{"formula": "Cd4ZnSe4S", "sg": "P1", "xc": "r2SCAN", "ΔE_f [eV per atom]": -0.78}
{"formula": "ordered Hf1.5Zr0.5Au2In", "sg": "Amm2, No. 38", "xc": "PBEsol", "ΔE_f [eV per atom]": -0.53}
{"formula": "Sr3IrO6", "sg": "C2/m, No. 12", "xc": "MS0", "remark": "doubtful: it includes the strain energy of another functional's geometry", "ΔE_f [eV per atom]": -2.18}
{"formula": "CaZn2Sb2", "sg": "Amm2, No. 38", "xc": "r2SCAN", "remark": "doubtful: it includes the strain energy of another functional's geometry", "ΔE_f [eV per atom]": -0.47}